{"formula": "tetragonal rutile tin dioxide", "case": "missing Sn atom neighboring Ta substituting for Sn", "xc": "PBE0", "remark": "Ta_Sn–v_Sn(+1) can rearrange into a lower defect; the host may rearrange around Ta_Sn–v_Sn(+1); the host may rearrange around Ta_Sn–v_Sn(0); Ta_Sn–v_Sn can rearrange into a lower defect", "(+/0) donor level above the valence band [eV]": 1.74}